DFT results

W3Te4 (space group R-3), no spin; r²SCAN+rVV10; cell volume per atom 25.7 Å^3/atom
hexagonal Fe₆In₇AlO₂₁ (space group P6₃/m); r²SCAN+U; spin-spiral stabilization energy relative to the most stable collinear configuration 4.6 meV per magnetic atom; twist rate of the spin spiral 273 ° per nm; spin-spiral period length 2π/q 13 Å; canting angle from collinear alignment of the spin spiral's closest spins that rotate relative to each other 61 degrees
trigonal Cu₄Si₃ (space group P3̄m1); r2SCAN meta-GGA; ρ 5.70 g/cm³; formation energy ΔEcp relative to the most competing phases 120 meV per atom; cohesive energy Ec 4.16 eV per atom; density of states at the Fermi energy 0.22 per eV per atom
triclinic LaNbF₇ (space group P1̄); r²SCAN+rVV10; cell volume per atom 12.6 Å^3/atom
rhombohedral Ga₃VO₇ (space group R3m); r2SCAN meta-GGA; modulus of rigidity (G) 58 GPa; tensile modulus 155 GPa
MoMn3As3 (space group Cm); r²SCAN+rVV10; magnetic moment 1.03 μ_B/atom
tetragonal Ag₂HfIrO₅ (space group P4₂/mcm); r2SCAN meta-GGA; ρ 8.08 g/cm³; formation energy ΔEcp relative to the most competing phases 302 meV per atom; cohesive energy Ec 5.05 eV per atom
FeRhPd6 (space group Fm-3m), (110) surface; r2SCAN meta-GGA; E_surf 1.87 J/m^2
rhombohedral Ba₂MgIrO₆(022̄1) slab (space group R3̄m); r2SCAN meta-GGA (remark: may be polar); E_surf 1.10 J/m^2
ZnBeSe2 (space group I-42d); r²SCAN+rVV10; theoretical min. direct gap 3.08 eV
monoclinic SrCu₄O₃ (space group C2/m); r2SCAN meta-GGA; formation energy -1.07 eV per atom
triclinic CuNi₂CrO₆ (space group P1̄); r²SCAN+U; maximum on-site magnetic moment 1.71 Bohr magnetons; magnetization 0.55 T
trigonal LiSr₆Ca₄Cr₆O₂₆ (space group P3̄); r2SCAN meta-GGA; theoretical bandgap energy 0.00 eV
SiI4 (space group Pa-3); HSE06 hybrid DFT; theoretical min. direct gap 3.87 eV
orthorhombic YVCo₃ (space group Pmmn); r2SCAN meta-GGA; cell volume per atom 15.4 Å^3/atom
trigonal Sc₃Co₄Pd₂In₃(112̄0) slab (space group P3̄m1); r2SCAN meta-GGA; workfunction 4.13 eV